DFT results

Calculations on the band of the symmetric C-H stretch of CH3 bonded to C (one mode per cell) at the reacting site after the step O-H* + Hf(MeCp)2Me(OMe) → O-Hf(MeCp)Me(OMe)* + MeCpH on Q³ α-cristobalite SiO$_{2}$(101) surface (4.9 SiOH nm⁻²) (cell area 1.6 nm²) with r2SCAN+rVV10 (remark: the product may have lower forms) yield an average interatomic distance in the bonds that stretch of 1.094 Å and a Cartesian interatomic force constant along the bond of 29.6 eV/Å².